Calculated properties

r2SCAN+rVV10 predicts that the (001) face of Ba2CdTe3 (Pnma) has a surface formation energy of 0.44 J/m2.
DFT (r2SCAN) predicts that the (01-12) surface of Al2Ti5N3 (R-3m) has a surface formation energy of 1.81 J/m2.
DFT (r2SCAN) predicts that the (103) face of CaRhAl4Si2 (P4/mmm) has a surface formation energy of 1.11 J/m2.
r2SCAN+rVV10 gives the (110) face of cubic barium stannate a surface formation energy of 1.68 J/m2.
r2SCAN+rVV10 predicts that the (11-21) surface of CsSn6Te8 (P-3) has a surface formation energy of 0.31 J/m2.
DFT (r2SCAN) gives the (21-31) surface of IrO3 (R-3c) a surface formation energy of 0.90 J/m2.
DFT (r2SCAN) gives the (001) face of Hf3ZrN (Pm) a surface formation energy of 2.17 J/m2.
DFT (r2SCAN) predicts that the (100) surface of Sc2GeSe (I41/amd) has a surface formation energy of 0.73 J/m2.
r2SCAN+rVV10 gives the (001) surface of Ba2SrThTe7 (Imm2) (remark: may be polar) a surface formation energy of 0.49 J/m2.
DFT (r2SCAN) gives the (001) face of MgHgGe2P4 (I-4) a surface formation energy of 0.82 J/m2.
DFT (r2SCAN) predicts that the (010) face of CaBi4O9 (P2/c) has a surface formation energy of 0.59 J/m2.
DFT (r2SCAN) predicts that the (100) face of orthorhombic yttrium tungstate has a surface formation energy of 0.40 J/m2.